When Zn substituting for Cu in TlCuHfSe3 [Cmcm] (1 in 6) is calculated with MACE-MPA-0 (machine-learned potential), the substitutional energy is -0.5 eV.

We ran vdW-DF-cx on C substituting for P in Ni2PO5 [Fddd] (1 in 4) (remark: doubtful: it includes the strain energy of another functional's geometry) and found that its substitutional energy is 4.6 eV.

We ran rev-vdW-DF2 on an In_W center in TaWS2Se2 [#156] (1/4 substitution) and found that its substitutional energy is 4.0 eV.

We ran LDA on Bi substituting for Te in Ag2HgGeS3Te [Cm] (1 in 4) (remark: doubtful: it includes the strain energy of another functional's geometry) and found that its substitutional energy is 0.8 eV.

When a Pb_Sc center in wolframite-type ScTaO4 [#13] (1/4 substitution) is calculated with MACE-MPA-0 (machine-learned potential), the substitutional energy is 7.2 eV.

When an As_Mg center (4-fold site) in low-pressure Mg3BN3 (1/18 substitution) is calculated with vdW-DF2 (remark: doubtful: it includes the strain energy of another functional's geometry), the substitutional energy is 5.3 eV.

When a Ta_Zr center in ZrZn3 [#221] (1/8 substitution) is calculated with r2SCAN+SOC, the substitutional energy is 0.8 eV.

We ran r2SCAN+rVV10 on Ni substituting for Pt in MoPt4 [C2/m] (1 in 24) and found that its substitutional energy is 0.2 eV.

When a Bi_Si center in chalcopyrite-type ZnSiP2 (1/8 substitution) is calculated with PBEsol+D3 (remark: doubtful: it includes the strain energy of another functional's geometry), the substitutional energy is 2.5 eV.

When Nb substituting for Ta (15-fold site) in Ta4Cr3 [Cmmm] (1 in 16) is calculated with r²SCAN, the substitutional energy is 0.2 eV.

We ran r²SCAN on a W_Sc center in SrScPt2In [#119] (1/5 substitution) and found that its substitutional energy is 3.4 eV.

When a Ba_Ca center in CaMgSc4O8 [#160] (1/4 substitution) is calculated with GGA-PBEsol, the substitutional energy is 3.1 eV.